{"formula": "In3AlP4", "sg": "I212121", "xc": "LAK", "remark": "doubtful: it includes the strain energy of another functional's geometry", "E_f [eV atom⁻¹]": -0.52}